r²SCAN run on Ti4FePd3 [P4/mmm], (110) surface, 6.0 Å film finished: vacuum work function = 4.12 eV
r2SCAN+D3(BJ)-ATM run on CuTa2O6 [P-1], (001) surface, 17.8 Å film (remark: not the ground state) finished: largest atomic spin magnetic moment = 0.705 Bohr magnetons
HSEsol run on Ca4GeS5, (100) film, about 9 Å thick (on the ordered crystal's own axes), with Zn for the outermost Ca finished: calculated energy band gap = 2.87 eV
HSE06 run on VAu₃(100) slab [P4/nmm], 4.7 Å film finished: vacuum work function = 4.52 eV